Computed values

r2SCAN+rVV10 predicts that BCl3 adsorbed on bare TiC(100) (coverage 0.82 per nm², intact) has a shortest bond from adsorbate Cl to surface Ti of 2.47 Å, a shortest bond from adsorbate B to surface C of 1.60 Å and a largest B-Cl bond length change upon adsorption of 0.226 Å.